DFT results

tetragonal ZrNb₈ (#139)
functional: r2SCAN with the coupling to phonons
r2SCAN Sommerfeld coefficient: 84.59 mJ/(mol K²)